DFT results

Recoil-free γ-ray resonance absorption by neptunium-237 in rock-salt NpBi was studied in r2SCAN+rVV10, where its Np isomer shift relative to NpAl$_{2}$ equals 23 mm/s.
Within r2SCAN+rVV10, recoil-free γ-ray resonance absorption by neptunium-237 in NpH$_{2}$Br$_{6}$ [Pnnm] is found to have a Np isomer shift relative to NpAl$_{2}$ of -1 mm/s.